When a H–B defect pair (H_i–B_Si) in quartz (silicon dioxide) [No. 154] (charge -1, spin 1/2, about C1 symmetry, nucleus: O with 1 B at 1.47 Å and 1 Si at 1.58 Å, 2.35 Å from the atom with the most spin) is calculated with DD-PBE0 on HSE06 geometries (remark: this charge is never the stable one), the isotropic ¹⁷O hyperfine coupling a is -7.85 MHz, the axial ¹⁷O hyperfine coupling b (A∥ = a + 2b) is -6.01 MHz, the quadrupole coupling eQVzz/h of ¹⁷O is -6.36 MHz and the net spin on the atom (in its Voronoi cell) is 0.029 electrons.

We ran PBEsol on HSE06 geometries on Mg on Hf's site next to a vacancy of O in monoclinic HfO2 [P21/c] (charge +1, spin 1/2, on the O site with 3 Hf at a mean 2.08 Å, about C1 symmetry, nucleus: O with 1 Mg at 2.18 Å and 2 Hf at 2.18 to 2.28 Å, with the most spin) (remark: this charge is never the stable one) and found that its isotropic ¹⁷O hyperfine coupling a is -23.2 MHz, its axial ¹⁷O hyperfine coupling b (A∥ = a + 2b) is -89.9 MHz, its quadrupole coupling eQVzz/h of ¹⁷O is -9.60 MHz and its net spin on the atom (in its Voronoi cell) is 0.608 electrons.